Simulation summary

At the HSE06 level, the point defect Sn$_{\mathrm{Si}}$ in β-Si$_{3}$N$_{4}$ (charge -1, spin 1/2, about Cs symmetry, nucleus: N with 2 Si at 1.68 Å and 1 Sn at 2.03 Å, 2.03 Å from the atom with the most spin) (remark: this charge is never the stable one) shows a smallest-magnitude principal value of the ¹⁴N hyperfine tensor of 46.9 MHz, a nitrogen-14 hyperfine interaction tensor eigenvalue with the middle absolute value of 47.1 MHz, a ¹⁴N hyperfine A-tensor eigenvalue with the largest absolute value of 72.5 MHz and a core-polarization contribution to the ¹⁴N isotropic hyperfine coupling constant of -7.78 MHz.

At the HSE06 level, the point defect Ti$_{\mathrm{Si}}$ in sinoite (Si$_{2}$N$_{2}$O) (charge -2, spin 1, about C1 symmetry, nucleus: N with 2 Si at 1.64 Å and 1 Ti at 2.08 Å, 2.08 Å from the atom with the most spin) (remark: this charge is never the stable one; the ground state is unsure) shows a smallest-magnitude principal value of the ¹⁴N hyperfine tensor of -3.76 MHz, a nitrogen-14 hyperfine interaction tensor eigenvalue with the middle absolute value of -4.42 MHz, a ¹⁴N hyperfine A-tensor eigenvalue with the largest absolute value of -4.59 MHz and a core-polarization contribution to the ¹⁴N isotropic hyperfine coupling constant of 0.02 MHz.

According to HSE06, the point defect Ge$_{\mathrm{N}}$ in wurtzite GaN (P6$_{3}$mc, No. 186) (charge +1, spin 1, about C3v symmetry, nucleus: N with 4 Ga at 1.92 to 1.97 Å, 3.24 Å from the atom with the most spin, mean of 6 alike) has a smallest-magnitude principal value of the ¹⁴N hyperfine tensor of 4.09 MHz, a nitrogen-14 hyperfine interaction tensor eigenvalue with the middle absolute value of 4.10 MHz, a ¹⁴N hyperfine A-tensor eigenvalue with the largest absolute value of 10.8 MHz and a core-polarization contribution to the ¹⁴N isotropic hyperfine coupling constant of -2.15 MHz.

According to HSE06, the point defect v$_{\mathrm{Al}}$ in wurtzite AlN (P6$_{3}$mc, No. 186) (charge -2, spin 1/2, about Cs symmetry, nucleus: N with 4 Al at 1.89 to 1.90 Å, 2.89 Å from the atom with the most spin, mean of 2 alike) has a smallest-magnitude principal value of the ¹⁴N hyperfine tensor of 1.72 MHz, a nitrogen-14 hyperfine interaction tensor eigenvalue with the middle absolute value of 1.73 MHz, a ¹⁴N hyperfine A-tensor eigenvalue with the largest absolute value of 7.86 MHz and a core-polarization contribution to the ¹⁴N isotropic hyperfine coupling constant of -1.86 MHz.

At the HSE06 level, the point defect N$_{\mathrm{i}}$ in c-BN (charge 0, spin 1/2, about D2 symmetry, nucleus: N with 1 N at 1.27 Å and 2 B at 1.44 Å, part of the defect and with the most spin, mean of 2 alike) shows a smallest-magnitude principal value of the ¹⁴N hyperfine tensor of -11.2 MHz, a nitrogen-14 hyperfine interaction tensor eigenvalue with the middle absolute value of -11.4 MHz, a ¹⁴N hyperfine A-tensor eigenvalue with the largest absolute value of 59.1 MHz and a core-polarization contribution to the ¹⁴N isotropic hyperfine coupling constant of -22.9 MHz.